DFT results

formula  space group  method  calculated energy band gap [eV]
GeS2SnTe2  #156  r2SCAN+D3(BJ)  0.00